At the r2SCAN+rVV10 level, the (2 0 1) surface plane of sodium bismuth oxide (NaBi3O8) in C2/m shows a surface energy of 0.78 J/m².
At the r2SCAN+rVV10 level, lanthanum aluminum sulfide (LaAlS3) in Pna2_1 shows a formation energy of -1.93 eV per atom.
According to DFT-r2SCAN, La3SiN4 in I4/mcm has a formation energy of -1.46 eV per atom.
At the a search for hops corrected in HSE06 (with a learned potential, which alone relaxed some or all structures) level, Si31C33 in P-43m (ion: Cu, by: interstitial, directions: 1) (remark: here with no correction for the supercell's size) shows a migration barrier for interstitial Cu along the easiest path, by HSE06 of 2.08 eV.
According to DFT-r2SCAN, Ba3PtZrSe4S2 in Cc has a shear modulus of 22 GPa and a Young's modulus of 56 GPa.
At the r2SCAN+rVV10 level, NiAs-type aluminum arsenide shows a density of 4.71 g/cm³, an energy above competing phases of 288 meV/atom, a cohesive energy of 3.72 eV/atom and a states at Fermi level of 0.14 per eV per atom. Experimentally, AlAs (F-43m) has a cohesive energy of 3.78 eV per atom. Experimentally, AlAs (cubic, F-43m) has a density of 3.76 g/cm³ (300 K).
According to r2SCAN+rVV10, intermetallic RhPdAuIn2 in Pmc2_1 has a calculated band gap of 0.00 eV.
At the DFT-r2SCAN level, lithium strontium oxide (Li2SrO2) in Pnma shows a net magnetic moment of 0.00 μB per atom.
According to DFT-r2SCAN, potassium gadolinium iodide (KGdI4) in P-1 has a density of 4.65 g/cm³, an energy above competing phases of 35 meV/atom and a cohesive energy of 3.27 eV/atom.
According to DFT-r2SCAN, iron nickel sulfide (Fe2Ni2S) in I4/m has a formation energy of -0.10 eV per atom.
According to DFT-r2SCAN, the (11-20) surface of LiPb3SiSe4Cl3 in P63 has a surface energy of 0.22 J/m².
According to r2SCAN+rVV10, Li3B4N4 in Immm has a volume of 8.6 Å³ per atom.